Simulation summary

Compound & Symmetry & Functional & Result \\
\hline
Hf$_5$Ru$_4$Zn & P4/mmm, no. 123 & r2SCAN meta-GGA & unscreened Drude plasma energy 2.60 eV; lowest bare plasma energy over all polarisations 1.91 eV; lowest bulk plasmon energy 13.23 eV; α$_s$ (opaque sample) 46 %; daylight transmittance of a 10 nm film 20 %; hyperbolic window width 0.00 eV \\
AgPd$_4$Sn$_3$Sr$_2$ & P$\bar{4}$m2, no. 115 & r2SCAN meta-GGA & unscreened Drude plasma energy 4.82 eV; lowest bare plasma energy over all polarisations 3.70 eV; lowest bulk plasmon energy 11.41 eV; LSPR quality factor −ε′/ε″ (λ = 633 nm) 1.1; α$_s$ (opaque sample) 34 %; daylight transmittance of a 10 nm film 50 % \\
HNTi$_2$ & P3m1, no. 156 & r2SCAN meta-GGA & unscreened Drude plasma energy 3.52 eV; lowest bare plasma energy over all polarisations 3.40 eV; lowest bulk plasmon energy 4.70 eV; photon-energy span of the clear window above the plasmon 0.00 eV; LSPR quality factor −ε′/ε″ (λ = 633 nm) 0.13; α$_s$ (opaque sample) 42 % \\
Mo$_6$Ti & R$\bar{3}$m, no. 166 & r2SCAN meta-GGA & unscreened Drude plasma energy 6.18 eV; lowest bare plasma energy over all polarisations 5.77 eV; lowest bulk plasmon energy 11.17 eV; LSPR quality factor −ε′/ε″ (λ = 633 nm) 0.12; α$_s$ (opaque sample) 33 %; daylight transmittance of a 10 nm film 14 % \\
CN$_2$O$_2$Sc$_6$ & C2/m, no. 12 & r2SCAN meta-GGA & unscreened Drude plasma energy 3.41 eV; lowest bare plasma energy over all polarisations 2.85 eV; lowest bulk plasmon energy 13.13 eV; α$_s$ (opaque sample) 60 %; daylight transmittance of a 10 nm film 57 %; hyperbolic window width 0.00 eV \\
W2Rh2Pt & C2/c & r2SCAN meta-GGA & unscreened Drude plasma energy 3.60 eV; lowest bare plasma energy over all polarisations 3.14 eV; α$_s$ (opaque sample) 36 %; daylight transmittance of a 10 nm film 12 %; hyperbolic window width 0.00 eV; average imaginary part of the interband relative permittivity (800–2500 nm) 63 \\
Pt$_5$ScZn$_4$ & P4/mmm, no. 123 & r2SCAN meta-GGA & unscreened Drude plasma energy 5.05 eV; lowest bare plasma energy over all polarisations 4.82 eV; LSPR quality factor −ε′/ε″ (λ = 633 nm) 0.53; α$_s$ (opaque sample) 36 %; daylight transmittance of a 10 nm film 28 %; hyperbolic window width 0.00 eV \\
Ag$_7$BiMg$_2$Sn$_2$ & Cmmm, no. 65 & r2SCAN meta-GGA & unscreened Drude plasma energy 5.71 eV; lowest bare plasma energy over all polarisations 4.69 eV; lowest bulk plasmon energy 10.32 eV; LSPR quality factor −ε′/ε″ (λ = 633 nm) 0.66; α$_s$ (opaque sample) 29 %; daylight transmittance of a 10 nm film 25 % \\
Cu$_4$Pr$_3$Sn$_4$ & Immm, no. 71 & r2SCAN meta-GGA & unscreened Drude plasma energy 2.94 eV; lowest bare plasma energy over all polarisations 2.42 eV; lowest bulk plasmon energy 13.63 eV; α$_s$ (opaque sample) 50 %; daylight transmittance of a 10 nm film 24 %; hyperbolic window width 0.00 eV \\
CuPt$_4$Zn & P4/mmm, no. 123 & r2SCAN meta-GGA & unscreened Drude plasma energy 6.91 eV; lowest bare plasma energy over all polarisations 5.27 eV; lowest bulk plasmon energy 22.59 eV; LSPR quality factor −ε′/ε″ (λ = 633 nm) 0.65; α$_s$ (opaque sample) 29 %; daylight transmittance of a 10 nm film 24 % \\
CaGa$_3$Pd$_4$Sr$_2$ & P$\bar{4}$m2, no. 115 & r2SCAN meta-GGA & unscreened Drude plasma energy 4.06 eV; lowest bare plasma energy over all polarisations 3.63 eV; lowest bulk plasmon energy 11.38 eV; LSPR quality factor −ε′/ε″ (λ = 633 nm) 0.76; α$_s$ (opaque sample) 37 %; daylight transmittance of a 10 nm film 43 % \\
In15SnBi4 & P4/mmm & r2SCAN+rVV10 & unscreened Drude plasma energy 7.22 eV; lowest bare plasma energy over all polarisations 7.14 eV; lowest bulk plasmon energy 11.31 eV; LSPR quality factor −ε′/ε″ (λ = 633 nm) 1.2; α$_s$ (opaque sample) 16 %; daylight transmittance of a 10 nm film 12 % \\